## rhombohedral Cs2PbAc2S5 [R3m]
HSE06 results
calculated band gap: 2.18 eV

## BiBr [C2/m]
HSE06 results
calculated band gap: 0.83 eV

## monoclinic LiVSiO5 [P21/m]
HSE06 results
calculated band gap: 3.56 eV

## rhombohedral CO2 [R-3c]
HSE06 results
calculated band gap: 7.83 eV

## monoclinic LiInW2O8 [C2/c]
r²SCANh results
calculated band gap: 4.67 eV

## rhombohedral Ba2ScNbO6 [R-3m]
HSE06 results
calculated band gap: 3.78 eV

## cubic CdS [F-43m]
DD-r²SCANH with spin-orbit coupling results
calculated band gap: 2.67 eV
measured: band gap 2.4 eV (sphalerite)

## rhombohedral SiPO3N [R3]
r2SCAN results
calculated band gap: 5.60 eV

## orthorhombic LiBeN [Pnma]
r²SCAN+rVV10 results
calculated band gap: 5.49 eV

## Bi2ScO4Cl [P4/mmm]
r²SCAN+rVV10 results
calculated band gap: 2.05 eV

## K2LiGaN2 [Ibam]
HSE06 results
calculated band gap: 2.59 eV

## tetragonal K2YCuSb2 [P-4m2]
HSE06 with spin-orbit coupling results
calculated band gap: 1.65 eV

## PbZrF8 [Pc]
r²SCAN+rVV10 results
calculated band gap: 2.88 eV

## orthorhombic MoFe3B2 [Fmm2]
r2SCAN results
calculated band gap: 0.00 eV

## trigonal Be2ZnP2 [P-3m1]
r2SCAN results
calculated band gap: 0.00 eV

## MgAg2Ga [Fm-3m]
PBE results
calculated band gap: 0.00 eV

## triclinic Ba2Mg(CO3)2(C2O4) [P-1]
PBE0 results
calculated band gap: 5.66 eV

## monoclinic RbHg5Cl11 [C2/m]
HSE06 results
calculated band gap: 3.93 eV

## tetragonal Li2AgAsSe4 [I-4]
r2SCAN results
calculated band gap: 1.26 eV

## orthorhombic BaNiF4 [Cmc21]
HSE06 results
calculated band gap: 6.23 eV

## monoclinic Sr2PbFeO6 [P21/c]
r²SCAN+rVV10 results
calculated band gap: 0.26 eV

## rhombohedral Li2BeH4 [R-3]
r2SCAN results
calculated band gap: 5.09 eV

## pyrite-type SiO2 [Pa-3]
HSE06 results
calculated band gap: 6.47 eV
measured: SiO2 (phase not stated): band gap 9.0 eV (indirect)

## orthorhombic Na2Pd4Pt3S8 [Immm]
HSE06 results
calculated band gap: 1.21 eV